At the DFT (r2SCAN) level, the Sn-Zr pair (Sn_Hf–Zr_Hf) in m-hafnia (net charge -2 e) (remark: such values missed their lab check, which had only other elements) shows a Hf 4f binding energy shift relative to defect-free bulk in the initial-state approximation (single atom 3.1 Å from the defect centre) of -0.46 eV.
According to DFT (r2SCAN), Pt on Hf's site in HfZrO4 [Pc] (polar orthorhombic phase, Hf and Zr in alternate (001) planes, charge -4) (remark: such values missed their lab check, which had only other elements; the frozen core may make Hf's shifts 10 to 20% too large) has a Hf 4f binding energy shift relative to defect-free bulk in the initial-state approximation (single atom 3.2 Å from the defect centre) of -0.64 eV and a Hf 4f binding energy shift relative to defect-free bulk in the initial-state approximation (single atom 4.1 Å from the defect centre) of -0.73 eV.